crystal & space group & functional & CBM effective mass [m_0] \\
\hline
magnesium boronitride (Mg$_{3}$BN$_{3}$) & P4/mmm & MS-PBEl & 0.27 \\